First-principles data

When Au2AgSb [P4/mmm] is calculated with LDA (remark: without LO-TO splitting), the highest zone-center phonon is 158 cm⁻¹.
We ran PBEsol on Al₂InAs₃ [Imm2, orthorhombic] (remark: without LO-TO splitting) and found that its highest zone-center phonon is 351 cm⁻¹.
We ran SevenNet-l3i5 (machine-learned potential) on Ta3MoO8 [I4/mmm] (remark: without LO-TO splitting) and found that its highest zone-center phonon is 534 cm⁻¹.
When AuLiCl₂ [R-3m, rhombohedral] is calculated with PBEsol (remark: without LO-TO splitting), the highest zone-center phonon is 346 cm⁻¹.
When Ga₂CoIr [P4/mmm, tetragonal] is calculated with MACE-MPA-0 (machine-learned potential) (remark: without LO-TO splitting), the highest zone-center phonon is 231 cm⁻¹.
We ran PET-OMat-S (machine-learned potential) on Sn₂Ag₂Au [Pmma, orthorhombic] (remark: without LO-TO splitting) and found that its highest zone-center phonon is 158 cm⁻¹.
When AgMgP [P4/nmm, tetragonal] is calculated with HSE06 (remark: without LO-TO splitting), the highest zone-center phonon is 333 cm⁻¹.
We ran PET-MAD-S 1.6 (machine-learned potential) on LaPtAuCd2 [P4/nmm] (remark: without LO-TO splitting) and found that its highest zone-center phonon is 181 cm⁻¹.
We ran PBEsol on rock-salt TiC [Fm-3m] (remark: without LO-TO splitting) and found that its highest zone-center phonon is 539 cm⁻¹.
We ran HSE12s on Ni₃Ti₅ [Im-3m, cubic] (remark: without LO-TO splitting) and found that its highest zone-center phonon is 241 cm⁻¹.
We ran PBEsol on TaCu2Al5 [I4/mmm] (remark: without LO-TO splitting) and found that its highest zone-center phonon is 348 cm⁻¹.
When C₇H₃F₂P [P2₁/m, monoclinic] is calculated with rVV10 (remark: without LO-TO splitting), the highest zone-center phonon is 3150 cm⁻¹.
We ran r2SCAN on In₄Al₂Ba₃ [C2/m, monoclinic] (remark: without LO-TO splitting) and found that its highest zone-center phonon is 241 cm⁻¹.
We ran PBEsol on BiIn₆Ag [P4/mmm, tetragonal] (remark: without LO-TO splitting) and found that its highest zone-center phonon is 115 cm⁻¹.
When PtKH₃ [P6₃/mmc, hexagonal] is calculated with r2SCAN (remark: without LO-TO splitting), the highest zone-center phonon is 1555 cm⁻¹.
When AlSr₃ [P4/mmm, tetragonal] is calculated with HSE12s (remark: without LO-TO splitting), the highest zone-center phonon is 171 cm⁻¹.
We ran PET-OMat-S (machine-learned potential) on In₂Ga₆N [Fm-3m, cubic] (remark: without LO-TO splitting) and found that its highest zone-center phonon is 129 cm⁻¹.
When Sc₂YSi₄ [Immm, orthorhombic] is calculated with PBEsol (remark: without LO-TO splitting), the highest zone-center phonon is 468 cm⁻¹.
We ran MACE-MPA-0 (machine-learned potential) on Ta₃Ca₂O₈ [C2/m, monoclinic] (remark: without LO-TO splitting) and found that its highest zone-center phonon is 644 cm⁻¹.
We ran GFN1-xTB (tight binding) on MoTi₃N₄ [R-3m, rhombohedral] (remark: without LO-TO splitting) and found that its highest zone-center phonon is 438 cm⁻¹.
We ran LDA on C15 Ir₂U (remark: doubtful; without LO-TO splitting) and found that its highest zone-center phonon is 261 cm⁻¹.
We ran MACE-MPA-0 (machine-learned potential) on Os₂SrO₆ [P6₃/mcm, hexagonal] (remark: without LO-TO splitting) and found that its highest zone-center phonon is 565 cm⁻¹.
We ran PET-OMat-S (machine-learned potential) on Lu₂S₂Te [P-3m1, trigonal] (remark: without LO-TO splitting) and found that its highest zone-center phonon is 281 cm⁻¹.
We ran HSE06 on Zn₂BaSi [Cmcm, orthorhombic] (remark: without LO-TO splitting) and found that its highest zone-center phonon is 274 cm⁻¹.
We ran SevenNet-l3i5 (machine-learned potential) on Co₂FeS₄ [C2/m, monoclinic] (remark: without LO-TO splitting) and found that its highest zone-center phonon is 375 cm⁻¹.
When C₃H₅NTe₂ [P-1, triclinic] is calculated with HSE06+D3(BJ) (remark: without LO-TO splitting), the highest zone-center phonon is 3263 cm⁻¹.
When Cs3AsS4 [I-43m] is calculated with r2SCAN+D3(BJ)-ATM (remark: without LO-TO splitting), the highest zone-center phonon is 380 cm⁻¹.
When BiAg₄ [C2/m, monoclinic] is calculated with PET-MAD-S 1.6 (machine-learned potential) (remark: without LO-TO splitting), the highest zone-center phonon is 127 cm⁻¹.
We ran SevenNet-l3i5 (machine-learned potential) on RuSrO₃ [P6₃/mmc, hexagonal] (remark: without LO-TO splitting) and found that its highest zone-center phonon is 652 cm⁻¹.
When Mn6CoAl [P4/mmm] is calculated with SevenNet-l3i5 (machine-learned potential) (remark: without LO-TO splitting), the highest zone-center phonon is 309 cm⁻¹.
When SnBa₃O₄ [Amm2, orthorhombic] is calculated with PBEsol (remark: without LO-TO splitting), the highest zone-center phonon is 473 cm⁻¹.
When W6Cu7 [R-3m] is calculated with PBEsol (remark: without LO-TO splitting), the highest zone-center phonon is 369 cm⁻¹.